TiNi2Pt (No. 123)
functional: r²SCAN
lattice parameter a: 3.710 Å
c: 3.694 Å
density: 11.77 g/cc
average nearest-neighbor distance: 2.618 Å
shortest Ti–neighbor distance in the first coordination shell: 2.618 Å
longest Ti–neighbour distance in the first coordination sphere: 2.624 Å

CrMo3C2N2 (P3m1)
functional: r²SCAN
lattice parameter a: 2.833 Å
c: 11.12 Å
density: 8.413 g/cc
average nearest-neighbor distance: 2.121 Å